We ran PBEsol on a substitutional S impurity at the O site (5-fold site) in Na2BaMgP2O8 (space group P-3, No. 147) (on 1 of 24 sublattice sites) and found that its substitution energy is 3.3 eV.
When the (10-10) HfPdNiAl surface (space group P6_3mc, No. 186) (10.8 Å thick film) is calculated with PBEsol, the N(E) within ~0.2 eV of EF is 0.593 states/eV per atom.